{"formula": "Sr2Pt2In", "sg": "C2/c", "case": "(001) surface, ending in In over Sr", "xc": "DFT (r2SCAN)", "workfunction [eV]": 3.37}
{"formula": "W3O7(PO4)", "sg": "No. 19", "case": "(001) surface plane, top layer O, then P, O, O, O, W, O, O, WO, O, O, O, W, O, O, W, O, O, O, WO, O, O, W, O, O, O, P, O, O, P, O, O, O, W, O, O, WO, O, O and WO", "xc": "DFT (r2SCAN)", "workfunction [eV]": 7.66}
{"formula": "(001)-oriented Ag3SnSe2S2 surface", "sg": "No. 5", "case": "top layer Se, then Ag", "xc": "r²SCAN+rVV10", "workfunction [eV]": 6.09}
{"formula": "(011)-oriented ZrTa2C3 surface", "sg": "No. 71", "case": "top layer C, then Ta, C and Ta", "xc": "DFT (r2SCAN)", "workfunction [eV]": 5.30}
{"formula": "(0001)-oriented Zr5FeSb3 surface", "sg": "No. 193", "case": "top layer Zr2Fe, then Zr3Sb3", "xc": "DFT (r2SCAN)", "workfunction [eV]": 3.29}
{"formula": "(111)-oriented Ca2Zn3Si surface", "sg": "No. 69", "case": "top layer ZnSi, then 2 Ca", "xc": "DFT (r2SCAN)", "workfunction [eV]": 3.57}
{"formula": "(0001)-oriented Ag2CrO2 surface", "sg": "No. 164", "case": "top layer O, then Cr", "xc": "DFT (r2SCAN)", "workfunction [eV]": 6.93}
{"formula": "(101)-oriented CaYPt4Si4 surface", "sg": "No. 99", "case": "top layer PtSi, then PtSi and PtSi", "xc": "DFT (r2SCAN)", "workfunction [eV]": 5.05}